First-principles data

monoclinic C5H7NO [P21/c, no. 14] was studied in r2SCAN+rVV10, where its average atomic basin volume of carbon from Bader analysis equals 8.8 Å3, its average atomic basin volume of hydrogen from Bader analysis equals 5.6 Å3, its average atomic basin volume of oxygen from Bader analysis equals 18.1 Å3 and its average atomic basin volume of nitrogen from Bader analysis equals 16.3 Å3.

orthorhombic ScMg2Ir2 [Cmmm, no. 65] was studied in DFT (r2SCAN), where its average atomic basin volume of scandium from Bader analysis equals 9.3 Å3, its average atomic basin volume of magnesium from Bader analysis equals 9.4 Å3 and its average atomic basin volume of iridium from Bader analysis equals 30.8 Å3.

W2NiRh [Pmm2] was studied in DFT (r2SCAN), where its average atomic basin volume of tungsten from Bader analysis equals 14.3 Å3, its average atomic basin volume of nickel from Bader analysis equals 11.8 Å3 and its average atomic basin volume of rhodium from Bader analysis equals 15.1 Å3.

Within DFT (r2SCAN), rhombohedral BaCu4P10 [R3m, no. 160] is found to have an average atomic basin volume of barium from Bader analysis of 26.5 Å3, an average atomic basin volume of copper from Bader analysis of 14.9 Å3 and an average atomic basin volume of phosphorus from Bader analysis of 20.0 Å3.

CaCoTeO6 [C2] was studied in r2SCAN+U, where its average atomic basin volume of calcium from Bader analysis equals 12.3 Å3, its average atomic basin volume of cobalt from Bader analysis equals 6.7 Å3, its average atomic basin volume of tellurium from Bader analysis equals 8.5 Å3 and its average atomic basin volume of oxygen from Bader analysis equals 13.8 Å3.

Within DFT (r2SCAN), hexagonal Y4C2SbS [P-6m2, no. 187] is found to have an average atomic basin volume of yttrium from Bader analysis of 14.9 Å3, an average atomic basin volume of carbon from Bader analysis of 21.0 Å3, an average atomic basin volume of antimony from Bader analysis of 36.9 Å3 and an average atomic basin volume of sulfur from Bader analysis of 26.9 Å3.

Within r2SCAN+rVV10, monoclinic Y5GaTe5 [C2/m, no. 12] is found to have an average atomic basin volume of yttrium from Bader analysis of 16.8 Å3, an average atomic basin volume of gallium from Bader analysis of 37.5 Å3 and an average atomic basin volume of tellurium from Bader analysis of 43.7 Å3.

Within DFT (r2SCAN), hexagonal MnCu3 [P63/mmc, no. 194] is found to have an average atomic basin volume of manganese from Bader analysis of 11.2 Å3 and an average atomic basin volume of copper from Bader analysis of 12.7 Å3.

Within r2SCAN+rVV10, monoclinic La6Sn2Te3Se [C2/m, no. 12] is found to have an average atomic basin volume of lanthanum from Bader analysis of 24.8 Å3, an average atomic basin volume of tin from Bader analysis of 43.9 Å3, an average atomic basin volume of tellurium from Bader analysis of 43.5 Å3 and an average atomic basin volume of selenium from Bader analysis of 35.9 Å3.

tetragonal Li4TiSe4 [I-42m, no. 121] was studied in DFT (r2SCAN), where its average atomic basin volume of lithium from Bader analysis equals 4.0 Å3, its average atomic basin volume of titanium from Bader analysis equals 10.8 Å3 and its average atomic basin volume of selenium from Bader analysis equals 46.2 Å3.

Within DFT (r2SCAN), monoclinic Au4ZnAl [C2/c, no. 15] is found to have an average atomic basin volume of gold from Bader analysis of 21.2 Å3, an average atomic basin volume of zinc from Bader analysis of 11.5 Å3 and an average atomic basin volume of aluminum from Bader analysis of 6.2 Å3.

hexagonal Zr3Ti3Ga2Si [P-62m, no. 189] was studied in DFT (r2SCAN), where its average atomic basin volume of zirconium from Bader analysis equals 16.8 Å3, its average atomic basin volume of titanium from Bader analysis equals 13.2 Å3, its average atomic basin volume of gallium from Bader analysis equals 24.7 Å3 and its average atomic basin volume of silicon from Bader analysis equals 24.8 Å3.

orthorhombic AgAlP2S6 [Fdd2, no. 43] was studied in DFT (r2SCAN), where its average atomic basin volume of silver from Bader analysis equals 20.4 Å3, its average atomic basin volume of aluminum from Bader analysis equals 4.8 Å3, its average atomic basin volume of phosphorus from Bader analysis equals 10.7 Å3 and its average atomic basin volume of sulfur from Bader analysis equals 29.2 Å3.

Within DFT (r2SCAN), hexagonal Fe3GaSn2 [P6/mmm, no. 191] is found to have an average atomic basin volume of iron from Bader analysis of 13.1 Å3, an average atomic basin volume of gallium from Bader analysis of 19.2 Å3 and an average atomic basin volume of tin from Bader analysis of 22.2 Å3.

Within DFT (r2SCAN), rhombohedral Ca3Ag3Au [R-3, no. 148] is found to have an average atomic basin volume of calcium from Bader analysis of 14.7 Å3, an average atomic basin volume of silver from Bader analysis of 31.2 Å3 and an average atomic basin volume of gold from Bader analysis of 32.3 Å3.

monoclinic TlHg5Cl11 [C2/m, no. 12] was studied in r2SCAN+rVV10, where its average atomic basin volume of thallium from Bader analysis equals 31.3 Å3, its average atomic basin volume of mercury from Bader analysis equals 21.8 Å3 and its average atomic basin volume of chlorine from Bader analysis equals 28.3 Å3.